Calculated properties

Compound  Space group  Method  Result
orthorhombic ZnBiBr  Cmcm  rVV10  calculated bandgap 0.00 eV
Y2ScInN4  P4/mmm  DFT-LDA  single-crystal elastic constant C44 129.2 GPa; Poisson's ratio ν_H in the Hill approximation 0.221; v_L (polycrystal) 7.650 km s⁻¹; isotropic aggregate V_S 4.576 km s⁻¹; elastic-constant Debye temperature T_D 641.0 K